Simulation summary

Q: What does r²SCAN give for LuIr₂BeSi [I4mm]?
A: The magnetic moment per atom is 0.00 μB/atom.

Q: What does HSE06 give for seleninyl fluoride [Pca2₁]?
A: The calculated electronic band gap is 5.63 eV.